Simulation summary

TaRh (P4/nmm, no. 129) by r2SCAN -> volume 16.0 Å³ per atom
V2Te (I4/mmm) by TM -> volume 15.6 Å³ per atom